Calculated properties

formula, space group, case, functional, DOS near EF (about ±0.4 eV) [states/eV per atom]
BaZn2GeSi, "I4mm, No. 107", "Sr dopant on a Ba site (SrBa), 1 in 5", r2SCAN+D3(BJ), 0.159